First-principles data

formula & space group & system & theory & remark & result \\
\hline
wurtzite AlN:Hf with 18.8% cation-site substitution and 6.25% of cation sites vacant for charge compensation & - & unstressed, disorder represented by a single Al$_{36}$Hf$_{9}$N$_{48}$ quasirandom cell & HSE06 & not checked against measurements & cell length a 3.223 Å; c-axis lattice parameter 4.942 Å \\
clean monoclinic HfO$_{2}$(001) slab & - & surface O atom (bonded to H and 2 Hf; donating an H bond to O; level with the adsorbate-free surface's top heavy atom) beside reacted acetylacetone (enol) (split into C5H7O2 (on Hf) and H (on O)), areal coverage of 0.95 per square nanometer & r2SCAN on r2SCAN+rVV10 geometries & the surface is metastable, as it has a lower form; other products may be lower & ground-state q$_{Bader}$(O) -1.37 e; Bader charge of O with the core hole (hole charge included) -0.83 e \\
two-atom system of uncharged Ni and Ba in free space & - & lowest unrestricted SCF solution located & scalar-relativistic r2SCAN & - & number of excess majority-spin electrons at a distance of 0.8 Å 0.00; number of excess majority-spin electrons at a distance of 0.9 Å 0.00; number of excess majority-spin electrons at a distance of 1 Å 0.00; number of excess majority-spin electrons at a distance of 1.1 Å 0.00; number of excess majority-spin electrons at a distance of 1.2 Å 0.00; number of excess majority-spin electrons at a distance of 1.3 Å 0.00 \\
missing oxygen atom near the interface of o-Hf$_{0.5}$Zr$_{0.5}$O$_{2}$(100) on a-SiO$_{2}$ & - & 5.0 Å into the amorphous SiO2 from interface 1, total charge 0, reaction: Si-Si + H2 → Si-H + H-Si & HSE06 & one path at one site in one model; may include a change elsewhere in the stack; not checked against measurements & E$_{a}$,fwd 2.09 eV; reverse reaction barrier 2.81 eV; ΔE$_{rxn}$ -0.72 eV \\
an adlayer of atomic C on Ru/Si-terminated CsCl-type RuSi(110) & - & 0.97 nm² cell & r2SCAN+rVV10//rev-vdW-DF2 & not checked against measurements; the surface itself rearranges; lies above a mixture of thinner and denser layers in rev-vdW-DF2 & E$_{f}$ per adsorbate at 6.2 nm⁻² (average, referenced to CH$_{4}$(g) and H$_{2}$(g)) 2.75 eV; E$_{f}$ per adsorbate at 8.2 nm⁻² (average, referenced to CH$_{4}$(g) and H$_{2}$(g)) 2.83 eV; E$_{f}$ per adsorbate at 10.3 nm⁻² (average, referenced to CH$_{4}$(g) and H$_{2}$(g)) 2.85 eV; E$_{f}$ per adsorbate at 12.3 nm⁻² (average, referenced to CH$_{4}$(g) and H$_{2}$(g)) 2.87 eV \\
parallel heterobilayer of HfSe$_{2}$ on ZrSe$_{2}$ with AbC BcA stacking & - & stacking sequence read from the bottom up, capital letters denote anions, lattice-matched by strain & HSE06-D3(BJ) on r2SCAN+rVV10 geometries & not checked against measurements; sensitive to the layer spacing, which this method didn't relax & energy difference ΔE from the AbC AbC configuration 43.54 meV per unit cell \\
(0001) surface of β-Si$_{3}$N$_{4}$ with 6.0 OH and 6.0 NH groups per square nanometre & - & reaction N-H* + Mo(C6H6)2 → N-Mo(C6H6)(C6H6·H)*, surface cell area 1.50 nm², p = 10 Pa & transition-state theory on rev-vdW-DF2//r2SCAN+rVV10 & this method missed its lab check on sticking probabilities; a higher saddle may lie on the way; a lower path may exist; from a constrained structure, not a true saddle; its electronic state is in doubt; the path was followed in a higher electronic state; the saddle may be that of another motion; the slab has a lower form; with estimated vibrations & log10 k$_{fwd}$ (k$_{fwd}$ in s⁻¹, adsorbed reactant) at 250 °C -15.8 \\
hydroxylated monoclinic ZrO$_{2}$(-111) with 4.5 bridging OH nm⁻² & - & reaction Ru(tmm)(CO)3 → Ru(tmm)(CO)2* + CO (Ru(tmm)(CO)3 = tricarbonyl(trimethylenemethane)ruthenium) at a full inhibitor layer of butanethiol (bound by BuSH + OH* → C4H9S* + H2O; 3.0 per nm²), less one molecule per cell,, surface cell area 1.33 nm², p = 10 Pa & transition-state theory on r2SCAN+rVV10 & not checked against measurements; from a constrained structure, not a true saddle; other bonds change too; the constraint may raise the top; with estimated vibrations & lg(r$_{net}$ / s⁻¹) per site, competing pathways excluded, T = 150 °C -12.6; lg(r$_{net}$ / s⁻¹) per site, competing pathways excluded, T = 250 °C -10.4; lg(r$_{net}$ / s⁻¹) per site, competing pathways excluded, T = 350 °C -8.8 \\
low quartz (silicon(IV) oxide) & - & vacant O site neighboring substitutional B on the Si site (Va$_{O}$–B$_{Si}$), charge +1, C1 symmetry, local vibrational mode: the highest of 4, mainly a stretch of O-B & r2SCAN & its lab check passed, but had no case like this & harmonic vibrational wavenumber 1380 cm-1; harmonic wavenumber ν̃ after ¹¹B → ¹⁰B isotope substitution of the defect boron atom 1415 cm-1; harmonic frequency ω with an O atom 1.36 Å away from the defect's B labeled as ¹⁸O instead of ¹⁶O 1355 cm-1 \\
the gas-phase reaction Ag(OH) → Ag + OH & - & - & PBE0-D3(BJ) & - & r(Ag-O), leaving ligand, reactant geometry 2.013 Å; total Wiberg-Mayer bond order to the leaving ligand 0.71; compliance-based force constant of the bond that breaks 216 N/m; Bader fragment charge of the leaving ligand before dissociation -0.56 e; vertical electronic dissociation energy (unrelaxed fragments) 222 kJ/mol \\
adsorbate-free Mo(110) & - & reaction Cl* + SiMe3* → SiMe3Cl (ligand's removal by a reducing agent's fragment; following SiMe3Cl → SiMe3* + Cl*; the grafted Si is bonded to three Mo of the surface), A = 1.12 nm² per surface cell & rev-vdW-DF2//r2SCAN+rVV10 & not checked against measurements & activation barrier 2.13 eV; E$_{a}$,rev (from adsorbed products) 0.44 eV; maximum uphill energy along the full pathway through desorption, from any state to any later one 2.35 eV \\
initially clean TiN(100) after adsorption of 1.4 Br atoms per nm² & - & surface area of 0.71 nm² per cell & r2SCAN+rVV10 & - & mean net atomic charge (Bader) before modification, surface Ti that gains 1 added Br neighbours 1.84 e; ⟨q$_{Bader}$⟩ after modification, surface Ti coordinated by 1 added Br 1.93 e; initial mean bond distance to back-bonded N neighbors, intact bonds, for surface Ti that takes up 1 added Br 2.092 Å; mean bond distance from surface Ti carrying 1 added Br to its back-bonded N neighbors, intact bonds, after modification 2.139 Å \\
monoclinic HfZrO$_{4}$ (hafnium zirconate) & No. 7 & substitutional Ga on the Hf site (Ga$_{Hf}$), spin-polarized, total moment 0 μB at charge state -1 and 1 μB at charge state -2 & r2SCAN & one charge is never the lowest (negative U); one charge would lose its carrier to a band; the host itself traps this carrier about as well; this method missed its lab check & charge-state transition level (-2/-1) referenced to the VBM 4.62 eV; charge-state transition level (-2/-1) under the CBM -0.16 eV \\
alpha-diarsenic tritelluride & No. 12 & substitutional Na on the As site (Na$_{As}$), Wyckoff position 4i, 3-fold coordinated by Te, average bond length 2.66 Å & HSE06 & a lower state may be missing; a further charge may be stable; this method missed its lab check & upper limit of the stable charge-state range 0.00 e; lowest stable charge state -2 e \\
AlMe2Cl adsorbed on GaAs(100)-(2×2), ending in As dimers with one H each & - & not dissociated, surface concentration 0.78E14 cm-2 & r2SCAN+rVV10 & not checked against measurements & adsorption energy relative to ½ [AlMe2Cl]2 -0.41 eV \\
O-site vacancy in 1:5 In:Zn amorphous oxide (cation atomic ratio) & - & model 6 (150 atoms/cell) & DD-PBE0 & a learned potential made the glass; not checked against measurements; corrected for the glass's own relaxation & +2/0 transition level depth below the conduction band edge, from the global-minimum site of each charge state 0.06 eV \\
H-covered 4H-SiC(000-1) with bilayer steps, apart from the reacting sites & - & reaction NH3(g) → NH2* + H* (dissociative adsorption; NH2 goes to the Si atom and H to the C atom) at an atom of a step's edge and a top atom bonded to it (bare Si and bare C), A = 2.62 nm² per surface cell & r2SCAN+rVV10 & - & ZPE contribution to the surface reaction barrier E$_{a}$, referenced to the adsorbed reactant -0.15 eV; ZPE contribution to the saddle-point energy relative to the separated reactants 0.00 eV; zero-point vibrational energy (ZPVE) correction to the adsorption energy of the reactant before it reacts 0.15 eV; change in zero-point energy from the separated reactants to the product 0.08 eV \\
Yb-doped wurtzite GaN with Yb on 25% of cation sites & - & unstressed, disorder represented by a single Ga$_{36}$Yb$_{12}$N$_{48}$ quasirandom cell & r2SCAN+rVV10 & not checked against measurements & stiffened longitudinal acoustic velocity along c 6.18 km s⁻¹ \\
Y,Ta-codoped polar orthorhombic ZrO$_{2}$ (Pca2₁) with 6.25% Y and 6.25% Ta on the cation sites & - & lattice-matched to the polar phase's (001) plane under +2% biaxial strain, own minimum-energy orientation, cation disorder from a single Zr$_{28}$Y$_{2}$Ta$_{2}$O$_{64}$ SQS & r2SCAN+rVV10 & - & cell volume normalized per cation site 34.82 Å^3; average biaxial film stress σ$_{f}$ (compressive negative) 6.0 GPa \\
3-layer stack of α-In2Se3 (fourfold side down) in AbBcA CbBaC AbBcA stacking & - & atomic planes listed from the bottom, A/B/C for anions and a/b/c for cations & rev-vdW-DF2 with spin-orbit coupling & not checked against measurements; rough, as the gap is nearly or fully closed & site-averaged electrostatic potential difference φ_2 − φ_1 (layers indexed bottom to top) -643.5 mV; site-averaged electrostatic potential difference φ_3 − φ_2 (layers indexed bottom to top) -599.5 mV \\
tetragonal MoSi$_{2}$ (moly disilicide) & No. 139 & C11b structure, equibiaxial tension in the (100) plane, out-of-plane stress relaxed & r2SCAN & - & effective elastic constant of the slowest sound wave at a biaxial strain of 6% 121.4 GPa; effective elastic constant of the slowest sound wave at a biaxial strain of 8% 87.3 GPa \\
low-density non-crystalline InGaZnO$_{4}$ (mass density 4.75 g/cm³) & - & O atom (bonded to 2 Ga and 1 Zn; 3.78 Å from the defect) at interstitial H (charge -1; as a hydroxyl; nearest metals Ga at 2.3 Å, In at 2.6 Å, Zn at 3.0 Å, Ga at 3.1 Å and In at 3.1 Å) & r2SCAN & not checked against measurements; a learned potential made the glass; metals trap two of the electrons, and in HSE06 such forms are almost never as stable as charge +1; without the cell's charged background, about 0.2 eV higher per unit of positive charge; with the core hole its sign may differ & ΔE$_{B}$(O 1s, initial state) with respect to the pristine-film O average 0.58 eV; ΔE$_{B}$(O 1s, initial state) with respect to the same site in the defect-free cell -0.15 eV \\
tetragonal Nb$_{3}$Ru$_{5}$B$_{2}$ & No. 127 & - & r2SCAN & - & cell length a 9.407 Å; c-axis lattice parameter 3.000 Å \\
Rh–(cyclic C(CH$_{2}$)CHCHCHCH) fragment on the Rh(111) surface & - & - & rev-vdW-DF2 & - & nearest-neighbor distance from adsorbate Rh to surface Rh 2.44 Å; minimum adsorbate–surface C–Rh distance 2.16 Å; Rh-C bond length of the adsorbed species 2.01 Å; longest C–C bond in the adsorbed species 1.49 Å \\
w-ZnO(10-10) (wurtzite) following HBr adsorption on the clean surface to θ = 8.9 nm⁻² & - & surface area of 1.34 nm² per cell & HSE06//r2SCAN+rVV10 & a rebuilt layer, which a real surface needn't reach & vacuum level shift relative to the unmodified surface, referenced to the electrostatic potential deep in the slab 1.50 eV \\
germanium dangling bond with two Si back-bonds and one Ge back-bond near the SiO$_{2}$/Si$_{0.25}$Ge$_{0.75}$(001) interface, Si$_{0.25}$Ge$_{0.75}$ relaxed & - & 1.4 Å into the Si0.25Ge0.75 from interface 1, total charge 0, reaction: Ge• + HF → Ge-F + H & r2SCAN+rVV10 & one path at one site in one model; the released atom ends up bonded, not free; not checked against measurements & E$_{IS}$ relative to neutral DB + HF(g) -0.45 eV; transition-state energy relative to the isolated neutral dangling bond and gas-phase HF 1.19 eV; E$_{FS}$ − E(DB⁰) − E(HF, gas) -0.13 eV; ΔE$_{rxn}$ (separated reactants → separated products) 1.17 eV \\
the gas-phase dissociative electron attachment e⁻ + Si(NMe2)3(OiPr) → Si(NMe2)3⁻ + OiPr & - & - & B2GP-PLYP-D3(BJ)//ωB97X-D3(BJ) & not checked against measurements & 0 K thermochemical threshold energy 4.36 eV \\
Pca2₁ Hf$_{0.5}$Zr$_{0.5}$O$_{2}$ with 6.25% Gd on cation sites, compensated by vacancies on 1.56% of O sites & - & unstressed, disorder represented by a single Hf$_{15}$Zr$_{15}$Gd$_{2}$O$_{63}$ quasirandom cell & LDA & not checked against measurements; 4f levels left out & calculated bandgap (counting any defect levels) 3.3 eV \\
the gas-phase protolysis Rh(acac)3 + CH3OH → Rh(CH3O)(acac)2 + Hacac & - & Hacac: acetylacetone (enol), acac: acetylacetonate & ωB97X-D3(BJ) & - & internuclear separation of the reacting Rh–O bond in the first reactant 2.00 Å; BO_Mayer(Rh–O) of the reacting bond in reactant 1 1.11; Hirshfeld partial charge on the Rh atom of the first reactant 0.56 e; R_H–O (reacting bond in reactant 2) 0.96 Å; Mayer bond order (MBO) of the reactive H–O bond in the second reactant 0.98 \\
surface reaction HCOOH(ads) + F(ads) → HCOO(ads) + HF(ads) on W(110) & - & - & harmonic transition-state theory on RPBE//rev-vdW-DF2 & a lower minimum than the products' lies just after the saddle & log10 of the reverse rate coefficient in s⁻¹ per surface site at 300 °C, for unit coverages of the reacting species 12.3 \\
fluorine substituting for oxygen in amorphous gallium zinc oxide with Ga:Zn = 1:5 & - & where the host O had bonds of 1.84 Å to Ga and 1.96, 2.06 and 2.15 Å to Zn, Fermi level at the bottom of the conduction band, with respect to 1/2 F$_{2}$ and 1/2 O$_{2}$ & DD-PBE0 & a learned potential made the glass; not checked against measurements; one site in one model; the ion has left its site, so it's more like an interstitial near a neutral vacancy & formation energy at charge -1 -0.49 eV \\
pseudomorphic Nb overlayer on V(100) & - & - & r2SCAN+rVV10 & - & biaxial misfit strain relative to the film's own bcc (100) plane (tensile positive) -9.7 %; in-plane misfit strain with respect to fcc (100) of the same atomic volume (positive in tension) 1.4 % \\